First-principles data

CoCuInSb [P2/m]; SevenNet-0 (machine-learned potential) (remark: without LO-TO splitting); top optical phonon 224 cm⁻¹
Bi4P3Se [Pm]; DFT-PBEsol (remark: without LO-TO splitting); top optical phonon 252 cm⁻¹
VPdSi [Pnma]; DFT-r2SCAN (remark: doubtful; without LO-TO splitting); top optical phonon 413 cm⁻¹
Ta4OsFe3 [P4/mmm]; PET-OMat-S (machine-learned potential) (remark: without LO-TO splitting); top optical phonon 206 cm⁻¹
RbPbBi [P63mc]; PET-MAD-S 1.6+D3(BJ) (machine-learned potential) (remark: without LO-TO splitting); top optical phonon 116 cm⁻¹
C6H9InF3NO [P21/c]; SevenNet-l3i5+D3(BJ) (machine-learned potential) (remark: without LO-TO splitting); top optical phonon 3488 cm⁻¹
BaGa2B2Se7 [R32]; DFT-PBEsol (remark: without LO-TO splitting); top optical phonon 738 cm⁻¹
SrCaNI [R3m]; PET-OMat-S (machine-learned potential) (remark: without LO-TO splitting); top optical phonon 350 cm⁻¹
Ba2Mg4PbSn3 [P-4m2]; PET-OMat-S (machine-learned potential) (remark: without LO-TO splitting); top optical phonon 260 cm⁻¹
Mg3Pb5S8 [R3m]; MACE-MPA-0 (machine-learned potential) (remark: without LO-TO splitting); top optical phonon 295 cm⁻¹
Pb2Hg2SSe3 [P3m1]; PET-MAD-S 1.6 (machine-learned potential) (remark: without LO-TO splitting); top optical phonon 185 cm⁻¹
Na2MnF6 [P-31m]; PET-OMat-S (machine-learned potential) (remark: without LO-TO splitting); top optical phonon 567 cm⁻¹
B1 TlCl, +2% biaxial strain in the (110) plane; PET-OMat-S (machine-learned potential) (remark: without LO-TO splitting); top optical phonon 61 cm⁻¹ [experimental value: unstrained TlCl (Pm-3m): zone-centre TO phonon 63 cm⁻¹ (infrared reflectivity oscillator fit)]
In2SeS [P21/m]; PET-OMAD-S+D3(BJ) (machine-learned potential) (remark: without LO-TO splitting); top optical phonon 291 cm⁻¹
RbZnInCl6 [P312]; SevenNet-0 (machine-learned potential) (remark: without LO-TO splitting); top optical phonon 242 cm⁻¹
CdZn3S3Se [P3m1]; DFT-PBEsol (remark: without LO-TO splitting); top optical phonon 330 cm⁻¹
LaYAl2 [Fm-3m]; PET-OMat-S (machine-learned potential) (remark: without LO-TO splitting); top optical phonon 232 cm⁻¹
La2Co2Ga [R-3m]; DFT-PBEsol (remark: without LO-TO splitting); top optical phonon 271 cm⁻¹
C3H6N6O5 [P21/c]; rVV10 (remark: without LO-TO splitting); top optical phonon 3483 cm⁻¹
Sc2SnN [P63/mmc]; DFT-PBEsol (remark: without LO-TO splitting); top optical phonon 487 cm⁻¹
Li3VSe4 [Imm2]; MACE-MPA-0 (machine-learned potential) (remark: without LO-TO splitting); top optical phonon 416 cm⁻¹
PbCd3S4 [Pm]; PET-OMat-S+D3(BJ) (machine-learned potential) (remark: without LO-TO splitting); top optical phonon 300 cm⁻¹
InPS3 [Immm]; PET-OMat-S (machine-learned potential) (remark: without LO-TO splitting); top optical phonon 617 cm⁻¹
Pt5Ti2Al7 [Cmmm]; PET-OMat-S (machine-learned potential) (remark: without LO-TO splitting); top optical phonon 361 cm⁻¹
SnPb6Si [Amm2]; DFT-PBEsol (remark: without LO-TO splitting); top optical phonon 148 cm⁻¹
Ni5Cu7 [P3m1]; MACE-MPA-0 (machine-learned potential) (remark: without LO-TO splitting); top optical phonon 267 cm⁻¹
Mo5Pt4Mn [P4/mmm]; MACE-MPA-0 (machine-learned potential) (remark: without LO-TO splitting); top optical phonon 211 cm⁻¹
TiPtO4 [P2/m]; SevenNet-l3i5 (machine-learned potential) (remark: without LO-TO splitting); top optical phonon 754 cm⁻¹
Hf3Pt [Pm-3n]; DFT-PBEsol (remark: without LO-TO splitting); top optical phonon 207 cm⁻¹
As2S2Se [R3m]; PET-OMAD-S+D3(BJ) (machine-learned potential) (remark: without LO-TO splitting); top optical phonon 304 cm⁻¹
Al5Sb3As2 [C2]; DFT-PBEsol (remark: without LO-TO splitting); top optical phonon 336 cm⁻¹
La3NbO7 [Pnma], -2.4% biaxial strain in the (100) plane; DFT-PBEsol (remark: without LO-TO splitting); top optical phonon 799 cm⁻¹